At the r2SCAN level, Nb2GaP (R-3m) shows an in-plane ρ_0 × λ (⊥ c) of 11.45 10⁻¹⁶ Ω m² and a product of resistivity and electron mean free path along the c direction of 10.42 10⁻¹⁶ Ω m².
At the r2SCAN level, Ti2N (No. 166) (keeping the Mo2N lattice) shows an in-plane ρ_0 × λ (⊥ c) of 8.996 10⁻¹⁶ Ω m² and a product of resistivity and electron mean free path along the c direction of 6.986 10⁻¹⁶ Ω m².